Calculated properties

gas-phase dissociative electron attachment e⁻ + SiCl(NHMe) → SiCl + NHMe⁻; B2GP-PLYP-D3(BJ)//ωB97X-D3(BJ) (remark: not checked against measurements); thermochemical threshold at 0 K 3.91 eV
gas-phase ion-pair formation e⁻ + MoCl2(OMe) → MoCl(OMe)⁺ + Cl⁻ + e⁻; B2GP-PLYP-D3(BJ)//ωB97X-D3(BJ) (remark: not checked against measurements); thermochemical threshold at 0 K 8.03 eV
gas-phase DEA channel W(CO)3(NH3) + e⁻ → W(CO)3⁻ + NH3; PBE0-D3(BJ)//ωB97X-D3(BJ) (remark: not checked against measurements); thermochemical threshold at 0 K -0.21 eV
gas-phase dissociative ionization e⁻ + Hf(OMe)3 → Hf(OMe)2⁺ + OCH3 + 2 e⁻; ωB97M-V//ωB97X-D3(BJ) (remark: not checked against measurements); thermochemical threshold at 0 K 11.03 eV
gas-phase electron-impact dissociative ionization Ti(GeH3)Cl3 + e⁻ → Cl⁺ + Ti(GeH3)Cl2 + 2e⁻; B2GP-PLYP-D3(BJ)//ωB97X-D3(BJ) (remark: not checked against measurements); thermochemical threshold at 0 K 17.30 eV
gas-phase electron-impact dissociative ionization Si(OH)2 + e⁻ → OH⁺ + Si(OH) + 2e⁻; B2GP-PLYP-D3(BJ)//ωB97X-D3(BJ) (remark: not checked against measurements); thermochemical threshold at 0 K 18.25 eV
gas-phase dissociative ionization e⁻ + CF3C≡CH → CF2CCH⁺ + F + 2 e⁻, parent molecule: 3,3,3-trifluoropropyne; ωB97M-V//ωB97X-D3(BJ); thermochemical threshold at 0 K 13.10 eV
gas-phase dissociative ionization e⁻ + ZnEt(NH2) → ZnEt⁺ + NH2 + 2 e⁻; ωB97M-V//ωB97X-D3(BJ) (remark: not checked against measurements); thermochemical threshold at 0 K 10.57 eV
dissociative electron capture by gaseous ScCl3(C2H4) to give ScCl2(C2H4)⁻ and atomic chlorine; B2GP-PLYP-D3(BJ)//ωB97X-D3(BJ) (remark: not checked against measurements); thermochemical threshold at 0 K 2.66 eV
gas-phase dissociative electron attachment e⁻ + WPhCl5 → WPhCl4 + Cl⁻; B2GP-PLYP-D3(BJ)//ωB97X-D3(BJ) (remark: not checked against measurements); thermochemical threshold at 0 K -1.49 eV
gas-phase ion-pair formation e⁻ + HfPhCl3 → HfPhCl2⁺ (rearranged) + Cl⁻ + e⁻; PBE0-D3(BJ)//ωB97X-D3(BJ) (remark: not checked against measurements); thermochemical threshold at 0 K 8.42 eV
gas-phase dissociative electron attachment e⁻ + GaF3(NHMe2) → GaF3⁻ + HNMe2; r²SCAN-D4//ωB97X-D3(BJ) (remark: not checked against measurements); thermochemical threshold at 0 K -0.07 eV